DFT results

## a-InGaZnO$_4$ obtained at a quenching rate of 270 K ps⁻¹, Ga atom (bonded to 4 O; 2.77 Å from the defect) at interstitial H (charge -1; as a hydroxyl; nearest metals Zn at 2.5 Å, Ga at 2.6 Å, Zn at 2.6 Å, Ga at 2.8 Å and In at 2.8 Å)
HSE06 on r2SCAN geometries results
remark: such values missed their lab check; a learned potential made the glass; it may ionize in a larger cell; metals trap two of the electrons, and in HSE06 such forms are almost never as stable as charge +1
⁷¹Ga quadrupole coupling constant (C_Q): -20.8 MHz

## a-InGaO (In:Ga = 1:5), Ga atom (neighbours O at 1.94, 1.94, 1.98, 1.98 and 2.00 Å; nearest metal Ga at 2.91 Å; 2.5 Å from the defect) at an O vacancy (charge +2; the missing O was bonded to 3 Ga; nearest metals Ga at 2.0 Å, Ga at 2.1 Å, Ga at 2.5 Å, In at 3.0 Å and Ga at 3.3 Å)
LAK on r2SCAN geometries results
remark: such values missed their lab check; a learned potential made the glass
⁷¹Ga quadrupole coupling constant (C_Q): 23.7 MHz
asymmetry parameter of the nuclear quadrupole interaction: 0.04

## a-InGaO (In:Ga = 1:1), Ga atom (neighbours O at 1.82, 1.85, 1.90 and 2.31 Å; H at 1.69 Å; nearest metal Ga at 2.95 Å; 1.69 Å from the defect) at an O vacancy holding one H (charge +1; as H on metal; the missing O was bonded to 3 In and 1 Ga; nearest metals Ga at 1.8 Å, In at 2.3 Å, In at 2.4 Å, Ga at 3.2 Å and In at 3.3 Å)
HSE06 on r2SCAN geometries results
remark: such values missed their lab check; a learned potential made the glass
⁷¹Ga quadrupole coupling constant (C_Q): -9.2 MHz
asymmetry parameter of the nuclear quadrupole interaction: 0.40

## amorphous Ga$_2$O$_3$, Ga atom (bonded to 4 O at 1.84 to 1.89 Å), melt-quench model no. 4, without defects
r2SCAN with semicore states results
remark: such values missed their lab check; a learned potential made the glass
⁷¹Ga quadrupole coupling constant (C_Q): -9.2 MHz

## amorphous In-Ga-Zn-O (In:Ga:Zn = 1:3:2), Ga atom (bonded to 4 O at 1.82 to 1.86 Å) (the higher in coupling of 2 such), melt-quench model no. 4, without defects
r2SCAN with semicore states results
remark: such values missed their lab check; a learned potential made the glass
⁷¹Ga quadrupole coupling constant (C_Q): 14.6 MHz

## a-GaZnO (Ga:Zn = 1:1), Ga atom (bonded to 4 O at 1.81 to 1.91 Å), melt-quench model no. 1, without defects
HSE06 on r2SCAN geometries results
remark: such values missed their lab check; a learned potential made the glass
⁷¹Ga quadrupole coupling constant (C_Q): 20.8 MHz

## amorphous In-Ga-Zn-O (In:Ga:Zn = 1:2:1), Ga atom (bonded to 4 O at 1.82 to 1.86 Å), melt-quench model no. 2, without defects
r2SCAN with semicore states results
remark: such values missed their lab check; a learned potential made the glass
⁷¹Ga quadrupole coupling constant (C_Q): -16.8 MHz

## amorphous In-Ga-Zn oxide (In:Ga:Zn = 2:2:1), Ga atom (bonded to 4 O at 1.84 to 1.88 Å), defect-free, quenched sample 6
LAK on r2SCAN geometries results
remark: such values missed their lab check; a learned potential made the glass
⁷¹Ga quadrupole coupling constant (C_Q): 15.4 MHz

## amorphous In-Ga-Zn-O (In:Ga:Zn = 2:1:1), Ga atom (neighbours O at 1.79, 1.85, 1.86 and 1.99 Å; nearest metal Zn at 2.88 Å; 2.07 Å from the defect) at an O vacancy (charge +2; the missing O was bonded to 1 In, 1 Ga and 1 Zn; nearest metals Ga at 2.1 Å, Zn at 2.1 Å, In at 2.3 Å, In at 3.7 Å and In at 3.8 Å)
r2SCAN results
remark: such values missed their lab check; a learned potential made the glass
⁷¹Ga quadrupole coupling constant (C_Q): 38.3 MHz
asymmetry parameter of the nuclear quadrupole interaction: 0.42

## a-InGaO (In:Ga = 1:2), Ga atom (bonded to 4 O at 1.83 to 1.89 Å) (the lower in coupling of 2 such), melt-quench model no. 1, without defects
LAK on r2SCAN geometries results
remark: such values missed their lab check; a learned potential made the glass
⁷¹Ga quadrupole coupling constant (C_Q): 15.9 MHz